First-principles data

* Si, substitutional Y impurity (Y_Si), charge 0, spin 1/2, about C1 symmetry, nucleus: Si with 4 Si at 2.34 to 2.36 Å, 5.27 Å from the atom with the most spin: PBEsol on HSE06 geometries (remark: sensitive to the k-mesh; the isotropic part lacks core polarization) ²⁹Si isotropic hyperfine coupling constant -15.3 MHz, axial spin-dipolar term b of the ²⁹Si A-tensor (A∥ = a_iso + 2b) -2.53 MHz